Simulation summary

| Compound | Space group | System | Theory | Remark | Result | experimental value |
|---|---|---|---|---|---|---|
| RbCaCO3F | P-6m2 | (11-20) surface, 5.1 Å film | r2SCAN+D3(BJ)-ATM | - | specific surface energy 0.5 J m⁻² | - |
| (101)-oriented tetragonal RhTa surface | P4/mmm, No. 123 | t_film = 13.7 Å | PBEsol | - | DOS near E_F (about ±0.2 eV) 0.662 states/eV per atom | - |
| monoclinic ordered MoP0.75As1.25 | Cm, No. 8 | Ge_As defect (site 3 of 5), sublattice concentration 1/15 | r2SCAN | - | a-axis length 8.871 Å; b 3.262 Å; unit cell dimension c 13.39 Å; mean dopant-site bond length (CN = 6) 2.579 Å; volumetric strain based on volume per atom -0.086 % | - |
| tetragonal CMo3N3Ta3 | P4mm, No. 99 | - | r2SCAN+SOC | - | DOS near E_F (about ±0.4 eV) 0.380 states/eV per atom | - |
| rutile GeO2 | P42/mnm | B substituting for Ge, 12.5% B | r2SCAN0 | doubtful | calculated largest eigenvalue gap in the neighborhood of the Fermi level 2.785 eV | undoped GeO2 (rutile, P42/mnm): optical gap = 5.35 eV (direct-allowed transition) |
| tetragonal Pd12Sn3Ta | P4/mmm, No. 123 | Sb_Sn defect (site 2 of 2), sublattice concentration 1/6 | r2SCAN+SOC | doubtful: it includes the strain energy of another functional's geometry | substitution energy 0.6 eV | - |
| (010)-oriented monoclinic Mg2Nb2O7 surface | C2/m, No. 12 | t_film = 8.7 Å | N12-SX | - | calculated lowest direct bandgap 5.543 eV | - |
| SrSnGeO5 | C2/c | In substituting for Ge, 1 in 4 | PBEsol | - | total magnetization of the cell 1 μB; highest spin moment of any atom 0.217 μB | - |